(110)-oriented FePd₆ surface (C2/m, #12); r2SCAN meta-GGA; surface formation energy: 1.91 J/m^2
B₆O₁₂Te (R3̄, #148); r2SCAN meta-GGA; G-modulus: 25 GPa; E-modulus: 55 GPa
Cl₃Mg₂S₂ (P1̄, #2); derived from HSE06, and from the study of self-trapping (r2SCAN, with the carrier's self-interaction removed), with any spin-orbit correction; calculated conduction band minimum relative to the small hole polaron level, with any spin-orbit correction to Eg: 1.28 eV
CsF₃In (Fm3̄m, #225); r2SCAN+rVV10; density ρ: 5.01 g/cm3; E_compound − E_competing phases: 51 meV atom⁻¹; cohesive energy: 3.98 eV per atom
(011̄8)-oriented N₄SrZr₃ surface (R3̄m, #166); r2SCAN meta-GGA; surface formation energy: 1.19 J/m^2
AgMgAlS3 (Cc); r2SCAN+rVV10; G-modulus: 19 GPa; E-modulus: 53 GPa
Os2As2TeSe (P21); r2SCAN+rVV10; K0: 155 GPa
Os₂SiTi (Fm3̄m, #225), elements: metals; r2SCAN+rVV10; lowest E_f (antisite pair): 0.67 eV
(001)-oriented C₅O₄Zr₈ surface (P2₁/m, #11); r2SCAN meta-GGA; work function Φ: 3.95 eV
Be₄Si₂Ti₃W₃ (Amm2, #38); r2SCAN meta-GGA; density ρ: 8.60 g/cm3; E_compound − E_competing phases: 127 meV atom⁻¹; cohesive energy: 5.58 eV per atom; D(EF): 0.39 per eV per atom
BMn₄Sb₂ (I4/mcm, #140); r2SCAN meta-GGA; calculated bandgap energy: 0.00 eV
copper molybdate (C2/c, #15); r2SCAN+U; density ρ: 3.76 g/cm3
LaTaO4 (I41/a), start: HSE06; GW (G0W0 from HSE06); calculated bandgap energy: 7.45 eV
magnesium indium selenide (I4̄, #82); HSE06 hybrid DFT; average volume per atom: 29.0 Å3/atom
TlBO2 (R-3c); r2SCAN meta-GGA; density ρ: 6.55 g/cm3; E_compound − E_competing phases: 41 meV atom⁻¹; cohesive energy: 5.42 eV per atom
(001)-oriented Ba₆Bi₂Pt surface (Immm, #71); r2SCAN+rVV10; surface formation energy: 0.41 J/m^2